{"formula": "BaPt5", "sg": "P6/mmm", "xc": "AM05", "remark": "doubtful: the average over energy may be far from the value at the Fermi level itself, and can even change the other way", "electronic density of states near the Fermi level (within about 0.4 eV) [states/eV per atom]": 0.749}
{"formula": "CsKAgBiI5Br", "sg": "Imm2", "xc": "DFT-PBEsol", "mean atomic volume [Å³/atom]": 41}
{"formula": "Al2O3 (alumina)", "case": "slab model of the (0001) surface, ~9 Å thick, outermost Al replaced by Ga", "xc": "RPBE", "ionisation energy [eV]": 6.2}
{"formula": "PtCu5", "sg": "P-3m1", "xc": "MEAM (force field)", "mean atomic volume [Å³/atom]": 13}